AMSET without the carriers' screening of phonons (r2SCAN's bands fitted to HSE06's, with spin-orbit coupling) gives half-Heusler BiPdSc (temperature: 300, bands: hse06, carriers: holes, doping: 19) an AMSET-calculated hole mobility μh at 300 K of 691 cm²/(V s), a hole mobility μh at 300 K along the second-highest-mobility axis (AMSET) of 691 cm²/(V s), a Fröhlich scattering fraction for holes in the impurity-free crystal at 300 K of 89 %, an intrinsic hole–polar-phonon scattering rate at 300 K of 6.3 per ps, an AMSET carrier mobility at a p-type doping level of 10¹⁹ cm⁻³ and T = 300 K of 375 cm²/(V s) and a σ (p = 10¹⁹ cm⁻³, 300 K, AMSET) of 602 S/cm.
AMSET in r2SCAN predicts that tetragonal SiP (P42/m) (temperature: 300, carriers: holes, doping: 19) has an AMSET-calculated hole mobility μh at 300 K of 438 cm²/(V s), a Seebeck coefficient calculated with AMSET at 300 K and a hole concentration of 10¹⁹ cm⁻³ of 226 μV K⁻¹ and a p-type PF_max (AMSET, 300 K) of 14.9 μW/(cm K²).
AMSET (r2SCAN's bands fitted to HSE06's, with spin-orbit coupling) gives MgGa2GeN4 (I-42m) (temperature: 300, bands: hse06, carriers: holes, doping: 19) an AMSET-calculated hole mobility μh at 300 K of 87 cm²/(V s), a hole mobility μh at 300 K along the second-highest-mobility axis (AMSET) of 83 cm²/(V s), a Fröhlich scattering fraction for holes in the impurity-free crystal at 300 K of 64 %, an intrinsic hole–polar-phonon scattering rate at 300 K of 12.3 per ps, an AMSET carrier mobility at a p-type doping level of 10¹⁹ cm⁻³ and T = 300 K of 28 cm²/(V s) and a σ (p = 10¹⁹ cm⁻³, 300 K, AMSET) of 44 S/cm.
AMSET without the carriers' screening of phonons (r2SCAN's bands fitted to HSE06's, with spin-orbit coupling) predicts that hexagonal PbTe (P63/mmc) (temperature: 300, bands: hse06, carriers: holes, doping: 19) has an AMSET-calculated hole mobility μh at 300 K of 1675 cm²/(V s), a hole mobility μh at 300 K along the second-highest-mobility axis (AMSET) of 2181 cm²/(V s), a Fröhlich scattering fraction for holes in the impurity-free crystal at 300 K of 99 %, an intrinsic hole–polar-phonon scattering rate at 300 K of 20.9 per ps, an AMSET carrier mobility at a p-type doping level of 10¹⁹ cm⁻³ and T = 300 K of 310 cm²/(V s) and a σ (p = 10¹⁹ cm⁻³, 300 K, AMSET) of 497 S/cm. As measured, PbTe (halite, Fm-3m) has a hole mobility of 750 cm²/(V s) (298 K).
AMSET (r2SCAN's bands fitted to HSE06's, with spin-orbit coupling) gives BaHgGeSe4 (Ama2) an AMSET-calculated hole mobility μh at 300 K of 9 cm²/(V s), a Seebeck coefficient calculated with AMSET at 300 K and a hole concentration of 10¹⁹ cm⁻³ of 299 μV K⁻¹, a hole mobility μh at 300 K along the second-highest-mobility axis (AMSET) of 7 cm²/(V s), an intrinsic hole–polar-phonon scattering rate at 300 K of 237.5 per ps, a Fröhlich scattering fraction for holes in the impurity-free crystal at 300 K of 99 % and a σ (p = 10¹⁹ cm⁻³, 300 K, AMSET) of 36 S/cm.
AMSET without the carriers' screening of phonons (r2SCAN's bands fitted to HSE06's, with spin-orbit coupling) predicts that Ba3Bi4 (Fdd2) (temperature: 300, bands: hse06, carriers: holes, doping: 19) has an AMSET-calculated hole mobility μh at 300 K of 32 cm²/(V s), a hole mobility μh at 300 K along the second-highest-mobility axis (AMSET) of 35 cm²/(V s), a Fröhlich scattering fraction for holes in the impurity-free crystal at 300 K of 88 %, an intrinsic hole–polar-phonon scattering rate at 300 K of 58.1 per ps, an AMSET carrier mobility at a p-type doping level of 10¹⁹ cm⁻³ and T = 300 K of 27 cm²/(V s) and a σ (p = 10¹⁹ cm⁻³, 300 K, AMSET) of 45 S/cm.
AMSET without the carriers' screening of phonons (r2SCAN's bands fitted to HSE06's, with spin-orbit coupling) gives rhombohedral Cu6Th3Ba3Sb8 (R3) (temperature: 300, bands: hse06, carriers: holes, doping: 19) an AMSET-calculated hole mobility μh at 300 K of 93 cm²/(V s), a hole mobility μh at 300 K along the second-highest-mobility axis (AMSET) of 86 cm²/(V s), a Fröhlich scattering fraction for holes in the impurity-free crystal at 300 K of 96 %, an intrinsic hole–polar-phonon scattering rate at 300 K of 22.1 per ps, an AMSET carrier mobility at a p-type doping level of 10¹⁹ cm⁻³ and T = 300 K of 70 cm²/(V s) and a σ (p = 10¹⁹ cm⁻³, 300 K, AMSET) of 112 S/cm.
AMSET without the carriers' screening of phonons (r2SCAN's bands fitted to HSE06's, with spin-orbit coupling) predicts that tetragonal MgAs4 (P41212) (temperature: 300, bands: hse06, carriers: holes, doping: 19) has an AMSET-calculated hole mobility μh at 300 K of 30 cm²/(V s), a hole mobility μh at 300 K along the second-highest-mobility axis (AMSET) of 26 cm²/(V s), a Fröhlich scattering fraction for holes in the impurity-free crystal at 300 K of 97 %, an intrinsic hole–polar-phonon scattering rate at 300 K of 41.4 per ps, an AMSET carrier mobility at a p-type doping level of 10¹⁹ cm⁻³ and T = 300 K of 20 cm²/(V s) and a σ (p = 10¹⁹ cm⁻³, 300 K, AMSET) of 31 S/cm.
AMSET without the carriers' screening of phonons (r2SCAN's bands fitted to HSE06's, with spin-orbit coupling) predicts that cubic BiAgBa2 (Fm-3m) (temperature: 300, bands: hse06, carriers: holes, doping: 19) has an AMSET-calculated hole mobility μh at 300 K of 526 cm²/(V s), a hole mobility μh at 300 K along the second-highest-mobility axis (AMSET) of 526 cm²/(V s), a Fröhlich scattering fraction for holes in the impurity-free crystal at 300 K of 93 %, an intrinsic hole–polar-phonon scattering rate at 300 K of 17.8 per ps, an AMSET carrier mobility at a p-type doping level of 10¹⁹ cm⁻³ and T = 300 K of 420 cm²/(V s) and a σ (p = 10¹⁹ cm⁻³, 300 K, AMSET) of 673 S/cm.
AMSET in r2SCAN gives Ti2O3F2 (C2/c) (temperature: 300, carriers: holes, doping: 19) an AMSET-calculated hole mobility μh at 300 K of 15 cm²/(V s), a Seebeck coefficient calculated with AMSET at 300 K and a hole concentration of 10¹⁹ cm⁻³ of 376 μV K⁻¹ and a p-type PF_max (AMSET, 300 K) of 9.8 μW/(cm K²).
AMSET (r2SCAN's bands fitted to HSE06's, without spin-orbit coupling) predicts that wurtzite AlAs (P63mc) (temperature: 300, bands: hse06, carriers: holes, doping: 19) has an AMSET-calculated hole mobility μh at 300 K of 134 cm²/(V s), a hole mobility μh at 300 K along the second-highest-mobility axis (AMSET) of 155 cm²/(V s), a Fröhlich scattering fraction for holes in the impurity-free crystal at 300 K of 85 %, an intrinsic hole–polar-phonon scattering rate at 300 K of 14.4 per ps, an AMSET carrier mobility at a p-type doping level of 10¹⁹ cm⁻³ and T = 300 K of 66 cm²/(V s) and a σ (p = 10¹⁹ cm⁻³, 300 K, AMSET) of 106 S/cm. Experimentally, AlAs (zincblende, F-43m) has a hole mobility of 0.02 m²/(V s) (298 K).
AMSET without the carriers' screening of phonons (r2SCAN's bands fitted to HSE06's, with spin-orbit coupling) predicts that triclinic CuAg3Si2Te6 (P-1) has an AMSET-calculated hole mobility μh at 300 K of 121 cm²/(V s), a p-type PF_max (AMSET, 300 K) of 4.7 μW/(cm K²), a Seebeck coefficient calculated with AMSET at 300 K and a hole concentration of 10¹⁹ cm⁻³ of 210 μV K⁻¹, a ZT_max (p-type, T = 300 K, κph assumed) of 0.13, a hole mobility μh at 300 K along the second-highest-mobility axis (AMSET) of 102 cm²/(V s) and an intrinsic hole–polar-phonon scattering rate at 300 K of 30.7 per ps.